[DFT (r2SCAN)] boron monoarsenide (#216), 90° Shockley partial dislocation, Burgers vector 1/6⟨112⟩, line along ⟨110⟩, glide plane (111), core structure: glide set, with the single-period reconstruction, dipole array with cores 16 Å apart (remark: not checked against measurements; the cell has little or no gap, so it may not be converged): minimum bond angle at the B core = 95 degrees, upper limit of the bond-angle range at the B core = 133 degrees
[DFT (r2SCAN)] InP (F-43m), 30° Shockley partial, Burgers vector 1/6⟨112⟩, line along ⟨110⟩, glide plane (111), core structure: glide set, with its core atoms paired along the line, dipole array with cores 20 Å apart (remark: not checked against measurements): minimum bond angle at the In core = 89 degrees, upper limit of the bond-angle range at the In core = 128 degrees, (ΔV/V_bulk)_min of the atomic Voronoi cells at the In core = -4.1 %, maximum Voronoi volumetric strain of an atom at the In core, relative to bulk = 7.3 %
[DFT (r2SCAN)] InN (P63mc), basal 90° Shockley partial, Burgers vector 1/3⟨1-100⟩, line along ⟨11-20⟩, glide plane (0001), lowest core structure found, dipole array with cores 12 Å apart (remark: not checked against measurements; the cell has little or no gap, so it may not be converged): minimum bond angle at the N core = 76 degrees, upper limit of the bond-angle range at the N core = 151 degrees
[DFT (r2SCAN)] aluminum monophosphide (#216), 90° Shockley partial dislocation, Burgers vector 1/6⟨112⟩, line along ⟨110⟩, glide plane (111), core structure: glide set, with the single-period reconstruction, dipole array with cores 19 Å apart (remark: not checked against measurements; the cell has little or no gap, so it may not be converged): minimum bond angle at the P core = 97 degrees, upper limit of the bond-angle range at the P core = 133 degrees